First-principles data

According to DFT-PBEsol, FePd2Ni5 [I4/mmm] (at 1.5 GPa) has a volume of 11.5 Å³ per atom.
According to DFT-HSE06, rhombohedral NbCo<sub>3</sub>NiAg [R3m, #160] (remark: doubtful) has a volume of 13.3 Å³ per atom.